tungsten digermanide, (101)-cut slab, about 12 Å thick, with arsenic in place of the outermost germanium by r²SCAN -> vacuum work function 4.82 eV
VMo4 (C2/m, no. 12) by PET-MAD-S 1.6 (machine-learned potential) -> V/N 15.2 A^3/atom
Ag4CuIn3 (P3m1, no. 156), neutral vacant silver site (site 3 of 4), calculated in a cell of 32 atoms by GGA-PBEsol -> density of states N(E) averaged over approximately EF ± 0.4 eV 0.299 states/eV per atom
La2Cu3GaGe4 (P-4m2, no. 115), neutral copper on the germanium site (site 1 of 3), calculated in a cell of 30 atoms by r²SCAN -> average outward relaxation of the first-neighbor shell around the defect 0.016 angstrom, maximum host-atom displacement 0.131 angstrom
ScAuAg (P4/mmm, no. 123) by r²SCAN -> formation enthalpy -0.62 eV/atom
ScOBr, Lu substituting for Sc in a sheet, 1 in 8 by r²SCAN -> electron affinity (EA) 3.78 eV
(11-20) CrMo3C2N2 surface (P3m1, no. 156), thickness t = 4.2 Å by GGA-PBEsol -> density of states N(E) averaged over approximately EF ± 0.2 eV 0.699 states/eV per atom
MoRu3Si2 (P4/mmm, no. 123) by HSE -> computed VBM–CBM gap 0.00 eV
(110) HfPdCu surface (I4mm, no. 107), thickness t = 14.3 Å by PET-MAD-S 1.6 (machine-learned potential) -> surface formation energy 1.68 J/m2
Mg3Au2In (P4/mmm), (101) surface, 6.3 Å film by HSE (remark: doubtful: it includes the strain energy of another functional's geometry) -> surface formation energy 0.90 J/m2
(010) GaAlAsSb surface (Cm, no. 8), thickness t = 5.3 Å by HSE (remark: doubtful: it includes the strain energy of another functional's geometry) -> surface formation energy 0.18 J/m2
Bi2Sb2Se3Te3, sulfur substituting for selenium (3-fold site) in a sheet, substitution level 1/6 by HISS (remark: doubtful) -> electron affinity (EA) 4.98 eV
Sn2ZnO3 (Pmn21), sheet, 2 layers by r²SCAN -> electron affinity (EA) 3.15 eV
Hf2TiS5Se, two-dimensional (2D) nanosheet by HSEsol -> computed widest DOS gap near the Fermi level EF 1.358 eV, computed occupied-unoccupied gap 1.358 eV
Ca3Zn4 (Immm), (010) surface, 6.6 Å film by r²SCAN -> nearest-neighbor distance averaged over all atoms 2.786 angstrom, vertical distance between the film's topmost and bottommost nuclei 4.447 angstrom, shortest nearest-neighbor distance 2.484 angstrom
Mg2ZnSi (Amm2), (010) surface, 5.8 Å film by BLYP -> density of states N(E) averaged over approximately EF ± 0.2 eV 0.446 states/eV per atom